Computed values

CoPS (space group Pca2_1), substitutional Fe impurity at the Co site (FeCo), 1 in 8 by DD-PBE0 → calculated widest gap near the Fermi level 0.540 eV, calculated gap between filled and empty levels 0.540 eV, net spin moment of the cell 1 μB, largest spin moment on one atom 1.118 μB [lab value: undoped CoPS (pyrite-type derivative, tetragonal): band gap = 0.4 eV (298 K)]
CaZnPb, slab cut parallel to the (10-10) plane, about 12 Å thick, with Hg for the outermost Zn by r2SCAN meta-GGA → density of states within about 0.2 eV of the Fermi level 0.469 states/eV per atom
LiNbO3-type LiUO3 (11-20), 10.8 Å film by DFT (PBEsol) → ionization potential 3.53 eV
Sn2GeSi (001) (space group P2_1/m), 20.9 Å film, hydrogen-capped by r2SCAN meta-GGA → electron affinity 4.05 eV